DFT results

r2SCAN run on a-InGaZnO4 obtained at a quenching rate of 270 K ps⁻¹, O atom (bonded to 1 In, 2 Ga and 1 Zn; 2.51 Å from the defect) at an O vacancy holding two H (charge 0; as two H on metals; the missing O was bonded to 2 In and 2 Zn; nearest metals Zn at 1.8 Å, Zn at 2.0 Å, In at 2.2 Å, Ga at 3.4 Å and Ga at 3.5 Å) (remark: not checked against measurements; a learned potential made the glass; includes a lasting rearrangement of the glass; with the core hole its sign may differ) finished: ΔE_B(O 1s, initial state) with respect to the pristine-film O average = -0.09 eV, defect-induced initial-state shift in the O 1s binding energy of the same atom = -0.18 eV